crystal; space group; case; functional; remark; result
one Cr atom on a free-standing pristine WSe2 monolayer with the trigonal prismatic 1H structure; -; -; RPBE on r²SCAN+rVV10 geometries; the same calculation in r2SCAN+rVV10 missed its lab check; "maximum binding energy over all sites, relative to the free atom (positive = bound) 0.41 eV; energy at the penetration transition state, referenced to the free atom 1.87 eV"
gaseous Zr(MeCp)Me; -; name: methyl(methylcyclopentadienyl)zirconium; ωB97M-V without VV10//ωB97X-D3(BJ); -; permanent dipole moment (PDM) 2.15 D
bare ruthenium(0001); -; "reaction HfCl4 → HfCl3* + Cl* at a full inhibitor layer of acetylacetone (enol) (bound by Hacac → C5H7O2* + ½ H2; 2.5 per nm²), 1.57 nm² cell"; r²SCAN+rVV10; the inhibitors move aside, over an unknown barrier; "Bader charge on the reacting Hf atom in the transition state 2.53 e; Bader charge on the reacting Cl atom in the transition state -0.57 e"
(111) face of bare gold; -; ordered monolayer of the thiol C12H10S (R-SH → RS* + ½ H2, R = biphenyl-4-yl), 3.43 molecules per nm², 1 per cell; BEEF-vdW on rev-vdW-DF2 geometries; "not checked against measurements; without the metal adatoms that real thiolates bind; without the herringbone reconstruction"; per-molecule reaction energy ΔEr (from the uncoated surface and gaseous reactant, ΔEr < 0 favorable) -0.56 eV
trimolybdenum silicide (Mo3Si); Pm-3n; 0.2 at.% excess Si; PBEsol + transition-state theory with r²SCAN vibrations; "the same calculation in r2SCAN missed its lab check on diffusion in compounds; a lower path may exist"; "activation energy for net-transport (non-tracer) diffusion of whole formula units at 300 °C 3.19 eV; log10[Df.u. (cm² s⁻¹)] for net mass transport of complete formula units, not tracer diffusion, at 100 °C -47.4; log10[Df.u. (cm² s⁻¹)] for net mass transport of complete formula units, not tracer diffusion, at 300 °C -32.4; log10[Df.u. (cm² s⁻¹)] for net mass transport of complete formula units, not tracer diffusion, at 400 °C -28.2"
the reaction cyclo[CCCHCH(O)CHCH]* + O* → cyclo[CCCCHCH(O)CH]* + OH* on Mo(110); -; -; harmonic transition-state theory on rev-vdW-DF2; this method missed its lab check on barriers; "log10 of the forward rate constant in s⁻¹ at 200 °C, per site at unit coverages -7.9; log10 of the forward rate constant in s⁻¹ at 300 °C, per site at unit coverages -4.2; log10 of the forward rate constant in s⁻¹ at 400 °C, per site at unit coverages -1.6; log10 of the reverse rate coefficient in s⁻¹ per surface site at 300 °C, for unit coverages of the reacting species 7.3"
clean NiSi(010) slab (Miller indices referred to the Pnma cell with b shortest); -; "Cl atom (in C2H6ClSi; bonded to Si, and to Ni of the surface) of reacted SiMe2Cl2 (split into C2H6ClSi (on Ni and Si) and Cl (on Si)), coverage 0.89 per nm²"; r²SCAN ΔSCF on r²SCAN+rVV10 geometries; "not checked against measurements; the thin slab distorts; the surface is metastable, as it has a lower form; other products may be lower"; "core-level Cl 2p3/2 binding-energy shift (relative to Cl bonded to Si in gaseous SiMe2Cl2, after adding the adsorbate-free surface's work function) -1.71 eV; initial-state part of the Cl 2p3/2 shift (relative to Cl bonded to Si in gaseous SiMe2Cl2, after adding the adsorbate-free surface's work function) 0.76 eV; final-state (screening) part of the Cl 2p3/2 shift (relative to Cl bonded to Si in gaseous SiMe2Cl2, after adding the adsorbate-free surface's work function) -2.47 eV"
Si–Si scission by aqueous NH4⁺/HF2⁻ in Si(SiH3)2(OH)-SiH3 (Si cluster model); -; 3 further explicit waters, etchant at 1 mol/L, its parts already together, associative path; PBE0-D3(BJ)/SMD//B3LYP-D4; "this method missed its lab check; the change with temperature is unreliable"; common logarithm of the transition-state theory (TST) rate per bond per second with 1 molar pre-associated etchant at 80 °C -2.0
gas-phase reaction GeF3Cl → GeF2Cl + F; -; -; PBE0-D3(BJ); -; "Ge-L bond length in the reactant (L = leaving ligand, bound through F) 1.693 Å; cumulative Wiberg-Mayer bond order of the leaving ligand to the remaining fragment 0.70; relaxed stretching force constant of the bond being broken 518 N/m; Bader fragment charge of the leaving ligand before dissociation -0.69 e; non-ZPE-corrected dissociation energy to fragments in their unrelaxed geometries 507 kJ/mol"
NaAlSi; P4/nmm; r2SCAN structure; GGA-PBEsol; -; vF (Fermi-surface average) 4.82 ×10⁵ m/s
isolated neutral Be–In atom pair; -; lowest electronic state found, spin-unrestricted; scalar-relativistic LDA; unlike r2SCAN's; number of spin-up minus spin-down electrons with the atoms 1.8 Å apart 1
gas-phase dissociation Mo(EtCp)H2⁺ (rearranged) → MoH2 + EtCp⁺; -; -; ωB97M-V//ωB97X-D3(BJ); "not checked against measurements; a ground state's spin is unsure"; D(0 K) 5.04 eV
amorphous InGaZnO4; -; "Ga atom (bonded to 4 O; to 5 O without the defect; 2.09 Å from the defect) at an O vacancy holding two H (charge +2; as one H on metal and a hydroxyl; the missing O was bonded to 1 In and 2 Ga; nearest metals Ga at 1.9 Å, Ga at 2.1 Å, In at 2.3 Å, Zn at 2.9 Å and Zn at 3.1 Å)"; r²SCAN; "not checked against measurements; a learned potential made the glass; includes a lasting rearrangement of the glass; without the cell's charged background, about 0.2 eV higher per unit of positive charge; with the core hole its sign may differ"; "initial-state contribution to the Ga 1s binding energy shift from the average over Ga atoms in the defect-free film 0.08 eV; initial-state Ga 1s core-level shift (CLS) from the same atom's binding energy in the pristine structure 0.51 eV"
Co(CH3N(CH3)CH2CHN(CH3)CH3)* on Al/Co-terminated CoAl(110); -; -; optB88-vdW//rev-vdW-DF2; the same calculation in rev-vdW-DF2 missed its lab check; E_f (vs. Co(s), CH4(g), NH3(g), H2(g)) 5.19 eV
the aqueous reaction SiH(NH2)3 + H2O → Si(OH)(NH2)3 + H2; -; undissociated molecules at 1 mol/L in pure water, no explicit solvent; r²SCAN-D4/SMD//B3LYP-D4; checked against only a few measurements; ΔrG(25 °C) -94.3 kJ/mol
amorphous In-Ga-Zn oxide (In:Ga:Zn = 1:1:4); -; "O atom (bonded to 1 Ga and 2 Zn; 3.63 Å from the defect) at interstitial H (charge -1; as a hydroxyl; nearest metals Zn at 2.5 Å, Zn at 2.6 Å, In at 2.7 Å, In at 2.8 Å and Zn at 2.9 Å)"; HSE06 on r²SCAN geometries; "such values missed their lab check; a learned potential made the glass; it may ionize in a larger cell; metals trap two of the electrons, and in HSE06 such forms are almost never as stable as charge +1"; ¹⁷O quadrupolar coupling constant C_Q 3.75 MHz
InGaZnO4:Sn (R3m) at a doping concentration of 4.9×10²⁰ cm⁻³ (4% of Ga replaced); -; crystal with Ga and Zn in separate layers, periodic array of neutral dopants, at the undoped r2SCAN lattice, no spin-orbit coupling; r²SCAN; the same calculation in HSE06 missed its lab check; "band-filling shift of the absorption edge for as many electrons in the rigid bands of the dopant-free host 0.794 eV; rigid-band conductivity effective mass of the pure host at the same free-electron density 0.354 m_e; ħω_p (unscreened, undoped host in the RBA, equal electron density) 1.38 eV"
niobium phosphide (NbP); I41md; freestanding [100]-oriented nanowire, 1.21 nm in diameter,, 24 atoms per repeat, as Nb12P12; r²SCAN; "not checked against measurements; magnetic here, unlike the bulk, perhaps spuriously"; "per-atom excess energy E_exc vs. bulk (0 K) 0.795 eV per atom; excess energy normalized by the nominal surface area at 0 K 2.40 J/m^2"
gallium arsenide (GaAs); F-43m; Si substituting for Ga at the (111) coherent twin boundary, a rotation twin, charge +1; PBEsol on rescaled r²SCAN geometries (VASP); "not checked against measurements; uncertain by about 0.005 eV from the potential step across the fault"; "dopant segregation energy at the site closest to the fault plane, taken from the side of the polar fault with the lower dopant energy, negative values meaning segregation is favored 0.001 eV; minimum segregation energy over sites near the planar fault, for the side of the polar fault on which the defect has the lower energy, negative if bound to the fault -0.019 eV"
HZO (HfZrO4); Pc; Zr vacancy (VZr), net spin 0 μB at charge -2 and 1 μB at charge -3, in a metastable form at charge -2; r²SCAN; "a lower electronic state was found; one charge is never the lowest (negative U); such values missed their lab check"; "reorganization energy in charge state -2, from the optimized geometry of charge state -3 1.22 eV; dimensionless Huang–Rhys coupling constant S for the defect relaxing in charge state -2 from its charge -3 geometry 22; effective harmonic phonon energy of the q = -2 potential energy curve in the -2/-3 configuration coordinate diagram 49 meV; effective harmonic phonon energy of the q = -3 potential energy curve in the -2/-3 configuration coordinate diagram 30 meV"
the gas-phase reaction PH2Et → PH + C2H6; -; -; PBE0-D3(BJ); not checked against measurements; "298 K reaction enthalpy 192.6 kJ/mol; reaction entropy ΔSr (298 K, 1 bar) 135 J/(mol K)"
O vacancy near the interface of orthorhombic Hf0.5Zr0.5O2(100) on amorphous SiO2; -; 1.8 Å into the orthorhombic Hf0.5Zr0.5O2 from interface 2, at a site bonded to 1 Hf + 2 Zr; r²SCAN; "one site in one model; not converged with the cell's size; the same calculation in HSE06 missed its lab check"; trap energy above the o-Hf0.5Zr0.5O2 valence band maximum, +2/+1 transition 3.05 eV
gaseous CH3NCH2; -; 10 Pa in 100 Pa of N2; unimolecular rate theory on r²SCAN-D4//PBE0-D3(BJ); "the same calculation in ωB97M-V missed its lab check on main-group rates; faster routes may be missing"; "lg(k_upper / s⁻¹) at 100 °C, one-step unimolecular decomposition, sum over channels -21.6; lg(k_upper / s⁻¹) at 200 °C, one-step unimolecular decomposition, sum over channels -13.9; lg(k_upper / s⁻¹) at 300 °C, one-step unimolecular decomposition, sum over channels -8.9; lg(k_upper / s⁻¹) at 400 °C, one-step unimolecular decomposition, sum over channels -5.5; temperature at which the upper bound on the total single-step unimolecular decomposition rate constant reaches 0.01 s⁻¹ 555 °C"
a-Ta2O5 with a surface OH coverage of 4.7 per nm²; -; reaction O-H* + HfCpCl3 → O-Hf(C5H5)Cl2* + HCl (HfCpCl3 = trichloro(cyclopentadienyl)hafnium), 1.27 nm² cell, gas at 10 Pa; transition-state theory on optB88-vdW//r²SCAN+rVV10; "r2SCAN+rVV10 missed its lab check on sticking probabilities; includes a surface proton's move; one patch of a glass that a learned potential made; other bonds change too; the slab has a lower form; with estimated vibrations"; "log10(r_net / s⁻¹) per site at 150 °C, competing reactions neglected 3.8; log10(r_net / s⁻¹) per site at 250 °C, competing reactions neglected 4.1; log10(r_net / s⁻¹) per site at 350 °C, competing reactions neglected 4.1; log10(r_net / s⁻¹) per site at 450 °C, competing reactions neglected 4.0"